Simulation summary

formula, space group, system, theory, remark, result
CrTe (chromium monotelluride), "Fm-3m, #225", "(001) surface plane, 8.6 Å thick layer", r2SCAN+rVV10, -, DOS within ~0.2 eV of E_F 0.331 states/eV per atom; spin polarization around the Fermi energy 100 %; highest spin moment of any atom 4.022 μ_B
NbWS3Se, "P1, #1", "neutral Nb-on-W antisite defect (next to 3 S and 3 Se), 24 atoms per supercell, pure elements as reference", r2SCAN+D3(BJ)+SOC, doubtful: it includes the strain energy of another functional's geometry, E_form -0.97 eV